## tetragonal Rh5Pt4(301) surface [I4/mmm]
DFT (r2SCAN) results
surface energy σ: 1.9 J/m^2